Calculated properties

| compound | case | method | remark | result |
|---|---|---|---|---|
| the aqueous equilibrium [Sr(C3H3O4)(H2O)6]⁺ + H2O ⇌ [Sr(C3H2O4)(H2O)7] + H⁺ | ligand, in any protonation state: malonate | LC-ωPBE-D3(BJ)/SMD//B3LYP-D4 with no outer waters and a literature proton hydration energy | the same calculation in ωB97M-V/SMD missed its lab check; the method's mean absolute error on like measurements is 4.1 log units | acid ionization constant (pK_a) at 25 °C 9.6 |
| ionization of [Co(C4H5O6)(H2O)4]²⁺ in water to H⁺ and the conjugate base [Co(C4H4O6)(H2O)4]⁺ | ligand, in any protonation state: L-tartrate | PBE0-D3(BJ)/SMD//B3LYP-D4 with no outer waters and a literature proton hydration energy | the same calculation in ωB97M-V/SMD missed its lab check; the method's mean absolute error on like measurements is 4.1 log units | acid ionization constant (pK_a) at 25 °C -6.8 |
| the aqueous equilibrium [Zr(C4H4O6)(H2O)6]²⁺ ⇌ [Zr(C4H4O6)(OH)(H2O)4]⁺ + H2O + H⁺ | ligand, in any protonation state: L-tartrate | ωB97M-V/SMD//B3LYP-D4 with no outer waters and a literature proton hydration energy | this method missed its lab check; the method's mean absolute error on like measurements is 4.1 log units | acid ionization constant (pK_a) at 25 °C -2.4; ΔG°_rxn(25 °C) -13.6 kJ/mol |
| dissociation equilibrium [Bi(HSO4)(H2O)7]²⁺ ⇄ H⁺ + [Bi(SO4)(H2O)6]⁺ + H2O in aqueous medium | ligand, in any protonation state: sulfate | DLPNO-CCSD(T)/CBS//B3LYP-D4 plus ωB97M-V/SMD solvation with no outer waters and a literature proton hydration energy | the same calculation in ωB97M-V/SMD missed its lab check; the method's mean absolute error on like measurements is 4.4 log units | acid ionization constant (pK_a) at 25 °C -6.1 |
| the aqueous equilibrium [Sn(C2H4O2)(OH)(H2O)2]⁺ ⇌ [Sn(C2H3O2)(OH)(H2O)] + H2O + H⁺ | ligand, in any protonation state: acetate | r2SCAN-D4/SMD//B3LYP-D4 with no outer waters and a literature proton hydration energy | the same calculation in ωB97M-V/SMD missed its lab check; the method's mean absolute error on like measurements is 4.0 log units | acid ionization constant (pK_a) at 25 °C 0.4 |
| the aqueous equilibrium [Pd(C2HO4)(H2O)3]⁺ ⇌ [Pd(C2O4)(H2O)2] + H2O + H⁺ | ligand, in any protonation state: oxalate | r2SCAN-D4/SMD//B3LYP-D4 with 12 explicit outer waters | the same calculation in ωB97M-V/SMD missed its lab check; the method's mean absolute error on like measurements is 2.6 log units | acid ionization constant (pK_a) at 25 °C -4.7 |
| aqueous protolysis reaction [Cr(NH2OH)(H2O)5]³⁺ ⇄ [Cr(NH2OH)(OH)(H2O)4]²⁺ + H⁺ | ligand, in any protonation state: hydroxylamine | r2SCAN-D4/SMD//B3LYP-D4 with no outer waters and a literature proton hydration energy | the same calculation in ωB97M-V/SMD missed its lab check; the method's mean absolute error on like measurements is 4.0 log units | acid ionization constant (pK_a) at 25 °C -4.2 |
| formation of neutral [Mg(C5H7O2)(OH)(H2O)3] and H⁺ from the [Mg(C5H7O2)(H2O)4]⁺ cation in water | ligand, in any protonation state: acetylacetonate | ωB97M-V/SMD//B3LYP-D4 with 12 explicit outer waters | this method missed its lab check; the method's mean absolute error on like measurements is 1.6 log units | acid ionization constant (pK_a) at 25 °C 9.8; ΔG°_rxn(25 °C) 56.0 kJ/mol |